First-principles data

Fe5Co6Ga in Cmmm, +1.5% shear strain between [001] and [010] by PBEsol+DMFT → calculated energy gap 0.00 eV
C₅H₁₀F₆N₂O₄Se₂ in P2₁/c, in the unit cell of C₅H₁₀F₆N₂O₄S₂ by HSE06+D3(BJ) → calculated energy gap 5.58 eV
InGa2TeSe2 in P3m1, -2% biaxial strain in the (0001) plane by HSE06+D3 → calculated energy gap 1.40 eV
Nb2NiPt in Pmm2, at 2 GPa by HSE03+SOC → calculated energy gap 0.00 eV
ordered Zn₀.₅Cd₀.₅Te in P4̄m2, uniaxially strained by -3% along [110] by HSE06 → calculated energy gap 1.69 eV
MnIrCoSn in F4̄3m by optB88-vdW → calculated energy gap 0.00 eV
MnInAl₂ in I4/mmm by LDA → calculated energy gap 0.00 eV
NaCl in R3m, ε_biax = +3% in the (112̄0) plane by HSE06 → calculated energy gap 6.17 eV [experiment: unstrained NaCl (Fm-3m): band gap = 8.97 eV]
Co₃AgAl₄ in P3m1 by PBEsol+SOC → calculated energy gap 0.00 eV
CdZn₅SSe₅ in P3m1, uniaxially strained by -1.6% along [112̄0] by HSE06 → calculated energy gap 2.25 eV
Au₄Ag₄Ge in I4/mmm, in the unit cell of Au₄Ag₄Sn by HSE06 → calculated energy gap 0.00 eV
SrVF6 in R-3m, spins ferromagnetic by HSE06 → calculated energy gap 3.23 eV
La₂Zn₅Al₃ in P4̄m2, external pressure of 3 GPa by HSE06 → calculated energy gap 0.00 eV
Mg₂BeCd₃Se₆ in P3m1 by B3LYP → calculated energy gap 2.33 eV
AgCa2AlTe4 in I-42m by HSE06 → calculated energy gap 2.43 eV
CaTiF₅ in C2/c by r2SCAN → calculated energy gap 0.99 eV
MgNb₂S₄ in Pnnm by MN15 → calculated energy gap 2.39 eV
ScHSSe in Cmc2₁, ε_biax = +1% in the (010) plane by HSE06+D3(BJ) → calculated energy gap 1.99 eV
ordered VS₀.₅Se₁.₅ in Pmn2₁ by rev-vdW-DF2 → calculated energy gap 0.00 eV
SnMoS2Se2 in Pm, at 8 GPa by r²SCAN+rVV10 → calculated energy gap 0.00 eV
Hf4AuZnC2 in P-6m2 by r2SCAN → calculated energy gap 0.00 eV
CH₈N₄O₄Te in P1̄, ε_biax = -1% in the (100) plane by RS-DDH → calculated energy gap 6.09 eV
MgGa₂Se₂S₂ in C2 by DD-r²SCANH → calculated energy gap 3.08 eV
Ru3Ir4Co in Amm2, +1.5% uniaxial strain along [100] by PBEsol → calculated energy gap 0.00 eV